Calculated properties

Task: estimate the r²SCAN result for an H atom (of a hydroxyl; nearest O at 1.028 and 1.47 Å; its O has Ga at 1.92 Å (which has 5 O), In at 2.26 Å (6 O), In at 2.54 Å (6 O)) at interstitial H (charge -1; as a hydroxyl; nearest metals Ga at 2.3 Å, Zn at 2.5 Å, Ga at 2.6 Å, In at 2.8 Å and In at 2.8 Å) in amorphous In-Ga-Zn oxide (In:Ga:Zn = 3:2:1) (remark: such values missed their lab check, which had only other elements; a learned potential made the glass; metals trap two of the electrons, and in HSE06 such forms are almost never as stable as charge +1; includes a lasting rearrangement of the glass).
Answer: ²H QCC (C_Q) 0.139 MHz and asymmetry ηQ of the quadrupole coupling tensor 0.06

Task: estimate the r²SCAN result for an H atom (of a hydroxyl; nearest O at 0.968 and 2.73 Å; its O has Zn at 1.97 Å (which has 4 O), In at 2.16 Å (3 O), In at 2.55 Å (6 O)) at interstitial H (charge -1; as a hydroxyl; nearest metals Zn at 2.4 Å, In at 2.6 Å, In at 3.0 Å, Ga at 3.2 Å and Ga at 3.2 Å) in a-InGaZnO4 at a low density of 5.24 g/cm³ (remark: such values missed their lab check, which had only other elements; a learned potential made the glass; metals trap two of the electrons, and in HSE06 such forms are almost never as stable as charge +1; includes a lasting rearrangement of the glass).
Answer: ²H QCC (C_Q) 0.295 MHz and asymmetry ηQ of the quadrupole coupling tensor 0.03

Q: What does r²SCAN give for an H atom (neighbours In at 1.79 Å (which has 4 O), In at 2.16 Å (5 O), In at 2.44 Å (3 O); nearest O at 2.60 and 2.72 Å) at an O vacancy holding one H (charge -1; as H on metal; the missing O was bonded to 4 In; nearest metals In at 1.9 Å, In at 2.2 Å, In at 2.3 Å, In at 2.7 Å and Zn at 2.9 Å) in amorphous indium-zinc oxide (1:2 In:Zn) (remark: such values missed their lab check, which had only other elements; a learned potential made the glass; it may ionize in a larger cell; metals trap two of the electrons, and in HSE06 such forms are almost never as stable as charge +1)?
A: The ²H QCC (C_Q) is 0.060 MHz and the asymmetry ηQ of the quadrupole coupling tensor is 0.18.

Task: estimate the LAK on r2SCAN geometries result for an H atom (neighbours Zn at 1.59 Å (which has 3 O), Ga at 1.79 Å (4 O); nearest O at 2.53 and 2.55 Å) at interstitial H (charge -1; as H on metal; nearest metals Zn at 1.6 Å, Ga at 1.8 Å, In at 3.1 Å, Ga at 3.2 Å and Ga at 3.2 Å) in non-crystalline In–Ga–Zn oxide with [In]:[Ga]:[Zn] = 1:2:1 (remark: such values missed their lab check, which had only other elements; a learned potential made the glass; usually not the lowest form at this charge).
Answer: ²H QCC (C_Q) 0.072 MHz and asymmetry ηQ of the quadrupole coupling tensor 0.39

Q: What does HSE06 on r2SCAN geometries give for an H atom (of a hydroxyl; nearest O at 0.991 and 1.77 Å; its O has In at 2.17 Å (which has 5 O), In at 2.19 Å (6 O)) at interstitial H (charge +1; as a hydroxyl; nearest metals In at 2.4 Å, In at 2.7 Å, In at 2.8 Å, In at 2.9 Å and In at 3.3 Å) in amorphous In-Zn oxide (In:Zn = 2:1) (remark: such values missed their lab check, which had only other elements; a learned potential made the glass)?
A: The ²H QCC (C_Q) is 0.221 MHz and the asymmetry ηQ of the quadrupole coupling tensor is 0.10.

Task: estimate the HSE06 on r2SCAN geometries result for an H atom (of a hydroxyl; nearest O at 0.982 and 1.96 Å; its O has Zn at 1.98 Å (which has 4 O), In at 2.17 Å (5 O), In at 2.58 Å (5 O)) at interstitial H (charge +1; as a hydroxyl; nearest metals Zn at 2.5 Å, In at 2.6 Å, In at 2.9 Å, In at 3.1 Å and Ga at 3.2 Å) in non-crystalline In–Ga–Zn oxide with [In]:[Ga]:[Zn] = 4:2:3 (remark: such values missed their lab check, which had only other elements; a learned potential made the glass).
Answer: ²H QCC (C_Q) 0.246 MHz and asymmetry ηQ of the quadrupole coupling tensor 0.06

Task: estimate the HSE06 on r2SCAN geometries result for an H atom (neighbours Zn at 1.56 Å (which has 3 O), Zn at 1.74 Å (3 O); nearest O at 2.72 and 2.85 Å) at an O vacancy holding one H (charge -1; as H on metal; the missing O was bonded to 4 Zn; nearest metals Zn at 1.7 Å, Zn at 2.1 Å, Zn at 2.2 Å, Zn at 2.7 Å and Ga at 3.1 Å) in amorphous gallium-zinc oxide (1:5 Ga:Zn) (remark: such values missed their lab check, which had only other elements; a learned potential made the glass; it may ionize in a larger cell; metals trap two of the electrons, and in HSE06 such forms are almost never as stable as charge +1).
Answer: ²H QCC (C_Q) 0.071 MHz and asymmetry ηQ of the quadrupole coupling tensor 0.41

Q: What does r²SCAN give for an H atom (neighbours In at 1.84 Å (which has 4 O), In at 2.03 Å (5 O); nearest O at 2.88 and 2.94 Å) at an O vacancy holding one H (charge +1; as H on metal; the missing O was bonded to 4 In; nearest metals In at 2.0 Å, In at 2.2 Å, In at 2.8 Å, In at 3.0 Å and In at 3.6 Å) in amorphous In-Zn oxide (In:Zn = 5:1) (remark: such values missed their lab check, which had only other elements; a learned potential made the glass)?
A: The ²H QCC (C_Q) is 0.048 MHz and the asymmetry ηQ of the quadrupole coupling tensor is 0.41.

Task: estimate the r²SCAN result for an H atom (neighbours Ga at 1.67 Å (which has 4 O), In at 1.79 Å (5 O); nearest O at 2.35 and 2.44 Å) at interstitial H (charge -1; as H on metal; nearest metals Ga at 1.7 Å, In at 1.8 Å, Zn at 2.7 Å, In at 3.2 Å and In at 3.3 Å) in non-crystalline In–Ga–Zn oxide with [In]:[Ga]:[Zn] = 3:1:1 (remark: such values missed their lab check, which had only other elements; a learned potential made the glass; usually not the lowest form at this charge).
Answer: ²H QCC (C_Q) 0.103 MHz and asymmetry ηQ of the quadrupole coupling tensor 0.04

Task: estimate the LAK on r2SCAN geometries result for an H atom (neighbours Ga at 1.62 Å (which has 2 O), In at 2.08 Å (5 O), Zn at 2.25 Å (3 O); nearest O at 2.65 and 2.69 Å) at an O vacancy holding two H (charge 0; as two H on metals; the missing O was bonded to 2 In, 1 Ga and 1 Zn; nearest metals In at 1.8 Å, Ga at 2.1 Å, Zn at 2.4 Å, In at 2.4 Å and In at 3.4 Å) in amorphous In-Ga-Zn oxide (In:Ga:Zn = 2:3:1) (remark: such values missed their lab check, which had only other elements; a learned potential made the glass).
Answer: ²H QCC (C_Q) 0.072 MHz and asymmetry ηQ of the quadrupole coupling tensor 0.29

Q: What does r²SCAN give for an H atom (neighbours In at 1.96 Å (which has 5 O), In at 2.01 Å (5 O), In at 2.39 Å (5 O); nearest O at 2.57 and 2.76 Å) at an O vacancy holding two H (charge +2; as one H on metal and a hydroxyl; the missing O was bonded to 4 In; nearest metals In at 2.0 Å, In at 2.1 Å, In at 2.4 Å, In at 2.6 Å and In at 3.5 Å) in amorphous indium-zinc oxide (1:1 In:Zn) (remark: such values missed their lab check, which had only other elements; a learned potential made the glass)?
A: The ²H QCC (C_Q) is 0.045 MHz and the asymmetry ηQ of the quadrupole coupling tensor is 0.34.

Q: What does HSE06 on r2SCAN geometries give for an H atom (of a hydroxyl; nearest O at 1.014 and 1.59 Å; its O has Zn at 2.02 Å (which has 4 O), In at 2.13 Å (5 O), In at 2.52 Å (6 O)) at interstitial H (charge +1; as a hydroxyl; nearest metals Zn at 2.5 Å, In at 2.5 Å, Ga at 2.6 Å, Zn at 2.7 Å and Zn at 3.0 Å) in non-crystalline In–Ga–Zn oxide with [In]:[Ga]:[Zn] = 5:1:6 (remark: such values missed their lab check, which had only other elements; a learned potential made the glass; includes a lasting rearrangement of the glass)?
A: The ²H QCC (C_Q) is 0.161 MHz and the asymmetry ηQ of the quadrupole coupling tensor is 0.07.

Q: What does r²SCAN give for an H atom (of a hydroxyl; nearest O at 1.002 and 1.69 Å; its O has In at 2.09 Å (which has 6 O), In at 2.15 Å (6 O)) at interstitial H (charge +1; as a hydroxyl; nearest metals In at 2.5 Å, In at 2.5 Å, In at 3.0 Å, In at 3.0 Å and In at 3.0 Å) in amorphous In-Ga-Zn oxide (In:Ga:Zn = 5:1:3) (remark: such values missed their lab check, which had only other elements; a learned potential made the glass)?
A: The ²H QCC (C_Q) is 0.190 MHz and the asymmetry ηQ of the quadrupole coupling tensor is 0.12.

Task: estimate the HSE06 on r2SCAN geometries result for an H atom (neighbours Ga at 1.69 Å (which has 4 O), In at 1.94 Å (6 O); nearest O at 2.27 and 2.54 Å) at interstitial H (charge -1; as H on metal; nearest metals Ga at 1.7 Å, In at 1.9 Å, In at 3.0 Å, Ga at 3.0 Å and In at 3.2 Å) in amorphous In-Ga-Zn oxide (In:Ga:Zn = 2:1:2) (remark: such values missed their lab check, which had only other elements; a learned potential made the glass; usually not the lowest form at this charge).
Answer: ²H QCC (C_Q) 0.051 MHz and asymmetry ηQ of the quadrupole coupling tensor 0.58

Task: estimate the HSE06 on r2SCAN geometries result for an H atom (of a hydroxyl; nearest O at 0.978 and 2.07 Å; its O has Ga at 2.12 Å (which has 6 O), In at 2.18 Å (6 O), In at 2.33 Å (6 O)) at interstitial H (charge +1; as a hydroxyl; nearest metals In at 2.6 Å, In at 2.8 Å, Ga at 2.8 Å, In at 2.9 Å and Ga at 3.1 Å) in amorphous In-Ga-Zn oxide (In:Ga:Zn = 2:1:1) (remark: such values missed their lab check, which had only other elements; a learned potential made the glass).
Answer: ²H QCC (C_Q) 0.263 MHz and asymmetry ηQ of the quadrupole coupling tensor 0.06

Task: estimate the LAK on r2SCAN geometries result for an H atom (of a hydroxyl; nearest O at 0.971 and 2.34 Å; its O has In at 2.14 Å (which has 6 O), In at 2.24 Å (6 O), In at 2.31 Å (5 O)) at interstitial H (charge -1; as a hydroxyl; nearest metals In at 2.4 Å, In at 2.7 Å, In at 2.7 Å, In at 2.8 Å and In at 3.0 Å) in amorphous indium-gallium oxide (1:2 In:Ga) (remark: such values missed their lab check, which had only other elements; a learned potential made the glass; it may ionize in a larger cell; metals trap two of the electrons, and in HSE06 such forms are almost never as stable as charge +1; includes a lasting rearrangement of the glass).
Answer: ²H QCC (C_Q) 0.278 MHz and asymmetry ηQ of the quadrupole coupling tensor 0.06

Q: What does r²SCAN give for an H atom (neighbours Ga at 1.56 Å (which has 3 O), Ga at 1.92 Å (4 O); nearest O at 2.17 and 2.56 Å) at an O vacancy holding one H (charge +1; as H on metal; the missing O was bonded to 4 Ga; nearest metals Ga at 1.8 Å, Ga at 2.1 Å, Ga at 2.2 Å, Ga at 2.3 Å and Ga at 3.4 Å) in a-Ga2O3 (remark: such values missed their lab check, which had only other elements; a learned potential made the glass)?
A: The ²H QCC (C_Q) is 0.085 MHz and the asymmetry ηQ of the quadrupole coupling tensor is 0.32.

Q: What does LAK on r2SCAN geometries give for an H atom (of a hydroxyl; nearest O at 1.008 and 1.60 Å; its O has Ga at 1.96 Å (which has 5 O), In at 2.09 Å (6 O)) at interstitial H (charge +1; as a hydroxyl; nearest metals Ga at 2.5 Å, Ga at 2.7 Å, In at 2.7 Å, In at 2.7 Å and Ga at 2.8 Å) in amorphous In-Ga oxide (In:Ga = 1:1) (remark: such values missed their lab check, which had only other elements; a learned potential made the glass)?
A: The ²H QCC (C_Q) is 0.170 MHz and the asymmetry ηQ of the quadrupole coupling tensor is 0.06.

Q: What does LAK on r2SCAN geometries give for an H atom (of a hydroxyl; nearest O at 0.991 and 1.71 Å; its O has Ga at 2.01 Å (which has 5 O), Ga at 2.11 Å (6 O), In at 2.25 Å (5 O)) at an O vacancy holding two H (charge +2; as one H on metal and a hydroxyl; the missing O was bonded to 3 Ga; nearest metals Ga at 1.8 Å, Ga at 2.4 Å, Ga at 2.8 Å, Ga at 2.9 Å and Ga at 3.1 Å) in amorphous In-Ga-Zn oxide (In:Ga:Zn = 1:4:1) (remark: such values missed their lab check, which had only other elements; a learned potential made the glass)?
A: The ²H QCC (C_Q) is 0.212 MHz and the asymmetry ηQ of the quadrupole coupling tensor is 0.05.

Task: estimate the LAK on r2SCAN geometries result for an H atom (of a hydroxyl; nearest O at 0.996 and 1.71 Å; its O has Zn at 2.10 Å (which has 4 O), In at 2.18 Å (6 O), In at 2.35 Å (5 O)) at interstitial H (charge +1; as a hydroxyl; nearest metals Zn at 2.2 Å, Zn at 2.5 Å, In at 2.6 Å, In at 2.8 Å and In at 2.8 Å) in non-crystalline In–Ga–Zn oxide with [In]:[Ga]:[Zn] = 1:1:2 (remark: such values missed their lab check, which had only other elements; a learned potential made the glass).
Answer: ²H QCC (C_Q) 0.198 MHz and asymmetry ηQ of the quadrupole coupling tensor 0.07

Q: What does HSE06 on r2SCAN geometries give for an H atom (of a hydroxyl; nearest O at 0.996 and 1.63 Å; its O has Zn at 1.95 Å (which has 4 O), In at 2.23 Å (5 O)) at interstitial H (charge -1; as a hydroxyl; nearest metals Zn at 2.4 Å, Zn at 2.5 Å, In at 2.6 Å, Zn at 2.7 Å and In at 2.9 Å) in amorphous In-Zn oxide (In:Zn = 1:5) (remark: such values missed their lab check, which had only other elements; a learned potential made the glass; it may ionize in a larger cell; metals trap two of the electrons, and in HSE06 such forms are almost never as stable as charge +1)?
A: The ²H QCC (C_Q) is 0.200 MHz and the asymmetry ηQ of the quadrupole coupling tensor is 0.10.

Q: What does HSE06 on r2SCAN geometries give for an H atom (neighbours Ga at 1.60 Å (which has 3 O), Zn at 2.04 Å (5 O), Zn at 2.11 Å (4 O); nearest O at 2.48 and 2.58 Å; H at 2.25 Å) at an O vacancy holding two H (charge 0; as two H on metals; the missing O was bonded to 1 Ga and 3 Zn; nearest metals Ga at 1.8 Å, Zn at 2.0 Å, Zn at 2.2 Å, Zn at 2.2 Å and Ga at 3.0 Å) in non-crystalline In–Ga–Zn oxide with [In]:[Ga]:[Zn] = 1:3:2 (remark: such values missed their lab check, which had only other elements; a learned potential made the glass)?
A: The ²H QCC (C_Q) is 0.062 MHz and the asymmetry ηQ of the quadrupole coupling tensor is 0.48.

Q: What does HSE06 on r2SCAN geometries give for an H atom (neighbours In at 1.85 Å (which has 5 O), In at 1.89 Å (4 O); nearest O at 2.66 and 2.80 Å) at an O vacancy holding one H (charge +1; as H on metal; the missing O was bonded to 3 In; nearest metals In at 1.6 Å, In at 2.2 Å, In at 2.4 Å, In at 3.1 Å and In at 3.8 Å) in a-In2O3 (remark: such values missed their lab check, which had only other elements; a learned potential made the glass; includes a lasting rearrangement of the glass)?
A: The ²H QCC (C_Q) is 0.065 MHz and the asymmetry ηQ of the quadrupole coupling tensor is 0.33.

Q: What does r²SCAN give for an H atom (neighbours Zn at 1.66 Å (which has 3 O), In at 2.02 Å (4 O); nearest O at 2.58 and 2.76 Å) at an O vacancy holding one H (charge +1; as H on metal; the missing O was bonded to 3 In and 1 Zn; nearest metals Zn at 1.8 Å, In at 2.1 Å, In at 2.5 Å, In at 2.6 Å and Zn at 3.6 Å) in amorphous In-Ga-Zn oxide (In:Ga:Zn = 3:1:2) (remark: such values missed their lab check, which had only other elements; a learned potential made the glass)?
A: The ²H QCC (C_Q) is 0.057 MHz and the asymmetry ηQ of the quadrupole coupling tensor is 0.17.